Simulation summary

rhombohedral Zn₂AlPS₂ (R3m, No. 160) by DFT (PBE) => formation energy -0.76 eV per atom
cubic NaIrO₃ (Pm3̄m, No. 221) by DFT (r2SCAN) => volume 11.4 Å³ per atom
orthorhombic MoCoP (Pnma, No. 62) by DFT (r2SCAN) => spin polarisation of the current, negative for the minority spin 28 %, lowest plasma frequency of any direction 1.54 eV, highest plasma frequency of any direction 2.71 eV, resistivity times mean free path 26.2 10⁻¹⁶ Ω m², resistivity times mean free path, along the best axis 17.7 10⁻¹⁶ Ω m², resistivity times mean free path, along the worst axis 50.6 10⁻¹⁶ Ω m²
tetragonal Na₄PdF₂ (I4/mmm, No. 139) by DFT (r2SCAN) => volume 16.3 Å³ per atom